Compound	Case	Method	Remark	Solution energy (taking up bixbyite Lu2O3 and giving off monoclinic HfO2) [eV per Lu]	Change on doping in the vacuum-level step (face near the dopants minus far face) [eV]
freestanding HfO2 membrane with (-111) faces and 6 cation layers, derived from the monoclinic P21/c polymorph	no surface passivation, Lu incorporated on Hf sites of the second cation layer from the top, 2 per 44 Å² cell along with 1 oxygen vacancy	LDA on r²SCAN+rVV10 geometries	not checked against measurements	0.483	-0.16